[RPBE on r²SCAN geometries] Ni₃Si (nickel silicide) [Pm3̄m], antiphase boundary with (001) as its boundary plane, displacement vector 1/2[110] (remark: the same calculation in r2SCAN missed its lab check): fault energy per unit area = 549 mJ/m²